Computed values

Crystal & Functional & Interfacial work of separation [J m⁻²] & Shortest interfacial contact distance [Å] & Interface dipole Δ [eV] \\
\hline
film of orthorhombic GeSe(100) on tetragonal SnO2(101) & r2SCAN+rVV10 & 0.716 & 1.95 & -0.939 \\